Computed values

[RPBE//rev-vdW-DF2] HCl adsorbed on Ru(0001) with an Cl precoverage of 7.9 nm⁻², 1.02 nm² cell (remark: the same calculation in rev-vdW-DF2 missed its lab check on clean surfaces; an adsorbed state may be short-lived; it binds differently on the clean surface): change in adsorption energy relative to the clean surface (positive = weaker binding) = -0.05 eV
[rev-vdW-DF2] CH₃CH(CH₃)OH on Mo(110) precovered with 1.7 ethylbenzene molecules per nm², 1.75 nm² cell, PhEt: ethylbenzene (remark: this method missed its lab check on clean surfaces; the search may have missed a lower arrangement of the layer; the clean surface's cell may differ in width): change in adsorption energy relative to the clean surface (positive = weaker binding) = 0.20 eV
[r²SCAN+rVV10//rev-vdW-DF2] O* on Rh(111) at an acac* precoverage of 1.9 nm⁻², 1.57 nm² cell, acac: acetylacetonate (remark: the same calculation in rev-vdW-DF2 missed its lab check on clean surfaces; the slab's lower magnetic state isn't used; the clean surface's cell may differ in width): change in adsorption energy relative to the clean surface (positive = weaker binding) = 0.06 eV
[r²SCAN+rVV10//rev-vdW-DF2] atomic H adsorbed on Ni-terminated δ-Ni2Si(100) (axes b < a < c) precovered with 1.9 (EtCp) per nm², 1.57 nm² cell (remark: the same calculation in rev-vdW-DF2 missed its lab check on clean surfaces; the clean surface's cell may differ in width): change in adsorption energy relative to the clean surface (positive = weaker binding) = 0.16 eV
[RPBE//rev-vdW-DF2] SiH4 adsorbed on Ni/Si-terminated NiSi(111) precovered with 1.3 (Cp) per nm², 1.54 nm² cell (remark: the same calculation in rev-vdW-DF2 missed its lab check on clean surfaces; an adsorbed state may be short-lived; the clean surface's cell may differ in width): change in adsorption energy relative to the clean surface (positive = weaker binding) = -0.01 eV
[r²SCAN+rVV10//rev-vdW-DF2] SiH2I2 adsorbed on Si-terminated PtSi(011) (axes b < a < c) precovered with 6.3 Cl per nm², 1.58 nm² cell (remark: the same calculation in rev-vdW-DF2 missed its lab check on clean surfaces; the surface itself rearranges; it binds differently on the clean surface): change in adsorption energy relative to the clean surface (positive = weaker binding) = 0.30 eV
[optB88-vdW//rev-vdW-DF2] H₂O adsorbed on the Si-terminated CoSi₂(111) surface precovered with 16.1 Si atoms/nm², 1.12 nm² cell (remark: the same calculation in rev-vdW-DF2 missed its lab check on clean surfaces; it binds differently on the clean surface): change in adsorption energy relative to the clean surface (positive = weaker binding) = 0.13 eV
[r²SCAN+rVV10//rev-vdW-DF2] AlH3(N(CH3)3) adsorbed on Al/Ni-terminated NiAl(110) precovered with 2.4 acac per nm², 1.64 nm² cell, acac: acetylacetonate (remark: the same calculation in rev-vdW-DF2 missed its lab check on clean surfaces; the clean surface's cell may differ in width): change in adsorption energy relative to the clean surface (positive = weaker binding) = 0.17 eV
[RPBE//rev-vdW-DF2] atomic Cl adsorbed on Si-terminated NiSi2(111) precovered with 3.3 (EtCp) per nm², 1.54 nm² cell (remark: the same calculation in rev-vdW-DF2 missed its lab check on clean surfaces; the layer rearranges into a lower form than its reference; the search may have missed a lower arrangement of the layer; the clean surface's cell may differ in width): change in adsorption energy relative to the clean surface (positive = weaker binding) = 0.67 eV
[optB88-vdW//rev-vdW-DF2] Al(CH3)3F adsorbed on Al-terminated RuAl(100) precovered with 16.7 F per nm², 1.07 nm² cell (remark: the same calculation in rev-vdW-DF2 missed its lab check on clean surfaces; the surface itself rearranges; an adsorbed state may be short-lived; the search may have missed a lower arrangement of the layer; it binds differently on the clean surface): change in adsorption energy relative to the clean surface (positive = weaker binding) = 2.33 eV
[rev-vdW-DF2] Al(C₂H₅)₃ on Al-terminated theta-phase CuAl₂(001) with a preadsorbed C₂H₅ density of 4.1 × 10¹⁴ cm⁻², 1.46 nm² cell (remark: this method missed its lab check on clean surfaces; the surface itself rearranges; it binds differently on the clean surface): change in adsorption energy relative to the clean surface (positive = weaker binding) = 0.59 eV
[optB88-vdW//rev-vdW-DF2] atomic O adsorbed on Ir(111) precovered with 1.9 (MeCp) per nm², 1.61 nm² cell (remark: the same calculation in rev-vdW-DF2 missed its lab check on clean surfaces; the clean surface's cell may differ in width): change in adsorption energy relative to the clean surface (positive = weaker binding) = -0.04 eV
[RPBE//rev-vdW-DF2] SiH₄ on Si-precovered (8.8 nm⁻²), Si-terminated C54-TiSi₂(111), 1.36 nm² cell (remark: the same calculation in rev-vdW-DF2 missed its lab check on clean surfaces; a pose with a barely broken bond is lower; an adsorbed state may be short-lived): change in adsorption energy relative to the clean surface (positive = weaker binding) = 0.03 eV
[RPBE//rev-vdW-DF2] SiH₂Cl on Si-terminated tetragonal MoSi₂(112) with 12.1 preadsorbed O atoms per nm², 1.24 nm² cell (remark: the same calculation in rev-vdW-DF2 missed its lab check on clean surfaces; the surface itself rearranges; an adsorbed state may be short-lived; the layer has a lower arrangement that the search missed; may include a further rebuilding of the surface): change in adsorption energy relative to the clean surface (positive = weaker binding) = 0.83 eV